r²SCAN gives CuTiZr$_{4}$ (space group P4/mmm) a bulk resistivity times mean free path along the axis where the product is largest of 17.5 ×10⁻¹⁶ Ω m².

r²SCAN predicts that ScPd2Ag (space group P4/mmm) has a bulk resistivity times mean free path along the axis where the product is largest of 48.2 ×10⁻¹⁶ Ω m².

r²SCAN predicts that CaAu4ZnGa2 (space group R-3m) has a bulk resistivity times mean free path along the axis where the product is largest of 26.8 ×10⁻¹⁶ Ω m².

r²SCAN predicts that CrFe$_{2}$Ni (space group I4/mmm) has a bulk resistivity times mean free path along the axis where the product is largest of 10.0 ×10⁻¹⁶ Ω m² and a charge-current spin polarization P$_{j}$ of -9 %.

r²SCAN predicts that SrNi4B4 (space group P42/n) has a bulk resistivity times mean free path along the axis where the product is largest of 16.9 ×10⁻¹⁶ Ω m².

r²SCAN predicts that Ca2LaAl (space group P4mm) has a bulk resistivity times mean free path along the axis where the product is largest of 58.7 ×10⁻¹⁶ Ω m².

r²SCAN predicts that Sc2FePd9 (space group P4/mmm) has a bulk resistivity times mean free path along the axis where the product is largest of 21.9 ×10⁻¹⁶ Ω m² and a charge-current spin polarization P$_{j}$ of 16 %.

r²SCAN predicts that Mn2MoAl (space group P4/mmm) has a bulk resistivity times mean free path along the axis where the product is largest of 14.5 ×10⁻¹⁶ Ω m² and a charge-current spin polarization P$_{j}$ of 31 %.

r²SCAN gives Zr5SnGe2 (space group I4/mcm) a bulk resistivity times mean free path along the axis where the product is largest of 27.7 ×10⁻¹⁶ Ω m².

r²SCAN gives ScZr2TiCo2 (space group Ibam) a bulk resistivity times mean free path along the axis where the product is largest of 15.9 ×10⁻¹⁶ Ω m².

r²SCAN gives TiTa2Nb6 (space group C2/m) a bulk resistivity times mean free path along the axis where the product is largest of 7.66 ×10⁻¹⁶ Ω m².

r²SCAN gives As$_{2}$P$_{3}$SbY$_{6}$ (space group C2/m) a bulk resistivity times mean free path along the axis where the product is largest of 108 ×10⁻¹⁶ Ω m².

r²SCAN gives Ga$_{4}$Pt$_{4}$Y$_{3}$ (space group Immm) a bulk resistivity times mean free path along the axis where the product is largest of 20.9 ×10⁻¹⁶ Ω m².

r²SCAN gives GeMn$_{7}$N$_{2}$ (space group P4/mmm) a bulk resistivity times mean free path along the axis where the product is largest of 18.2 ×10⁻¹⁶ Ω m² and a charge-current spin polarization P$_{j}$ of -1 %.

r²SCAN predicts that La$_{3}$P$_{8}$Ru$_{8}$Y (space group P4/mmm) has a bulk resistivity times mean free path along the axis where the product is largest of 18.4 ×10⁻¹⁶ Ω m².

r²SCAN predicts that AuCuHf$_{2}$ (space group P4mm) has a bulk resistivity times mean free path along the axis where the product is largest of 19.3 ×10⁻¹⁶ Ω m².